| compound | system | functional | remark | EC − EF at the interface that the polarisation points away from [eV] | n-type SBH (polarization into the interface) [eV] | hole injection barrier at the electrode from which the polarization points away [eV] | Schottky barrier for holes ΦBp (P toward the contact) [eV] |
|---|---|---|---|---|---|---|---|
| short-circuited Mo(110)/ZrO2(001)/Mo(110) capacitor with a polar Pca2_1 film | 8 cation planes thick, bcc Mo strained to fit the film, abrupt single-domain model, polarization counted from cubic fluorite, with 1 O removed for each outermost cation at its top interface, polarized away from the top interface | r²SCAN+rVV10 | the same calculation in HSE06 missed its lab check | 1.20 | 1.41 | 3.21 | 3.01 |
| ferroelectric Pca2_1 Hf0.5Zr0.5O2(001) film sandwiched between Ti-terminated TiN(111) electrodes under short-circuit conditions | 8 cation planes thick, ordered alloy, rock-salt TiN strained to fit the film, abrupt single-domain model, polarization counted from cubic fluorite, with La in place of all the outermost cations and 1/2 O removed for each outermost cation at its top interface, polarized away from the top interface | spin-polarized r²SCAN+rVV10 on geometries relaxed without spin | the same calculation in HSE06 missed its lab check; the film became distorted at an interface | 1.79 | 0.33 | 2.80 | 4.26 |
| Mo(110)/wz-Al0.67Sc0.33N(0001)/Mo(110) heterostructure under short-circuit conditions | 8 cation planes thick, ordered alloy with zigzag chains of the rarer cation, bcc Mo strained to fit the film, abrupt single-domain model, with Nb in place of the metal of the electrode's first plane at its top interface, polarized away from the top interface | PBEsol on r²SCAN+rVV10 geometries | the same calculation in HSE06 missed its lab check | 0.50 | 1.20 | 2.37 | 1.68 |
| a shorted capacitor of polar (Pca21) Hf0.5Zr0.5O2 (001) between Mo(110) electrodes | 8 cation planes thick, ordered alloy, bcc Mo strained to fit the film, single domain, polarization counted from cubic fluorite, with In in place of all the outermost cations and 1/2 O removed for each outermost cation at its top interface, polarized away from the top interface | r²SCAN+rVV10 | the same calculation in HSE06 missed its lab check; an interface reacted | 3.32 | 1.41 | 1.16 | 3.08 |